DFT results

Within LAK, Bi2ScAlO6 (P4/mmm) is found to have a computed direct gap E_g,dir of 1.562 eV.

Within GFN1-xTB (tight binding), ordered Si0.5Ge0.5 (I212121) is found to have a compression modulus of 78 GPa.

Zn4SnSiO8 (F-43m) (+3.6% shear strain between [110] and [001]) was studied in PBEsol (remark: doubtful: the differences between the cells may be largely numerical noise or rounding), where its conduction-band effective mass equals 0.24 m₀.

Within PBE, YSc2N3 (C2/m) ((100) plane strained biaxially by +1%) (remark: doubtful: the gap is so narrow that the bands may be crossed or inverted) is found to have a computed direct gap E_g,dir of 0.556 eV.

LaYTi2O6 (Fm-3m) was studied in revPBE, where its V/N equals 12.3 A^3/atom.

A nanosheet of TiVSnS6 (biaxial in-plane strain ε = +1%) was studied in PBEsol, where its total magnetic moment per atom equals 0.07 μB per atom.

Within PBEsol, ordered Ge1.5Si1.5N4 (P-6) (uniaxial [0001] strain of +3%) is found to have an average strain perpendicular to the loading direction of -0.594 %.

Within PBEsol, Sr3HfTiO7 (I4mm) ((110) plane strained biaxially by -1%) is found to have a conduction-band effective mass of 0.65 m₀.

Zn5S2Se2Te (I-4m2) (+3% uniaxial deformation along [001], cell otherwise fixed) was studied in PBEsol (remark: without LO-TO splitting), where its highest Γ-point phonon frequency equals 294 cm⁻¹.

rock-salt ZrC (Fm-3m) (+1.6% biaxial strain in the (110) plane) was studied in PET-MAD-S 1.6 (machine-learned potential), where its E_strain equals 9.480 meV/atom and its average in-plane normal stress (+ tensile, − compressive) equals 7.134 GPa.

GaAl5N6 (P31m) ((11-20) in-plane biaxial strain of +2%, no out-of-plane cell relaxation) was studied in PBE (remark: without LO-TO splitting), where its highest Γ-point phonon frequency equals 672 cm⁻¹.

Te (Cmmm) was studied in PBEsol, where its density of electronic states g(E) within roughly 0.4 eV on either side of the Fermi level equals 0.578 states/eV per atom and its ΔE (vs. P3221 phase) equals 22.19 meV/atom.

Within r2SCAN, W2MoN3 (R32) (58% unlike-species pairs, R32 ordering) is found to have a computed bandgap energy of 0.00 eV.

Within PBEsol, Li2VAlO4 (P2/m) is found to have a total magnetic moment per atom of 0.25 μB per atom.

Within optB88-vdW, ZrRu3C (Pm-3m) (+3% shear strain between [001] and [110]) is found to have a density of electronic states g(E) within roughly 0.2 eV on either side of the Fermi level of 0.328 states/eV per atom, an E_strain of 5.128 meV/atom and a shear stress σ_s of 3.967 GPa.

Pb2CGe (P-4m2) was studied in r2SCAN, where its Debye characteristic temperature from elastic data equals 177.5 K.